{"formula": "low-density amorphous InGaZnO₄ (5.24 g/cm³)", "case": "Zn atom (bonded to 4 O at 1.92 to 2.03 Å), defect-free, quenched sample 3", "xc": "r2SCAN", "remark": "such values missed their lab check; a learned potential made the glass; the sign means little, as η is near 1", "zinc-67 quadrupolar coupling C_Q [MHz]": 21.6, "electric field gradient asymmetry parameter": 0.99}